1. Ga₂Au₂CaSr (space group P-3m1, trigonal), -1% axial strain in the [0001] direction: DFT-r2SCAN average transverse strain 0.247 %
2. Al₄Ga₃InN₈ (space group P3m1, trigonal), +1.5% axial strain in the [0001] direction: DFT-HSE06 average transverse strain -0.305 %
3. Cd₄MgS₄Te (space group R3m, rhombohedral), +1.2% axial strain in the [0001] direction: DFT-HSE06 average transverse strain -0.345 %
4. La2NiO4 (space group I4/mmm), +4.5% uniaxial strain along [001]: DFT-r2SCAN (remark: not the ground state) average transverse strain -1.434 %
5. IrTa₂ (space group I4/mmm, tetragonal), +1% axial strain in the [001] direction: DFT-r2SCAN average transverse strain -0.384 %
6. Al₃Pu (space group R-3m, rhombohedral), +2.4% axial strain in the [11-20] direction: DFT-PBEsol (remark: not the ground state) average transverse strain -0.618 %
7. MgNaSb (space group P4/nmm, tetragonal), +1% axial strain in the [110] direction: DFT-PBEsol average transverse strain -0.303 %
8. InNi₂CoSb (space group P-6m2, hexagonal), +1.5% axial strain in the [1-100] direction: DFT-r2SCAN average transverse strain -0.532 %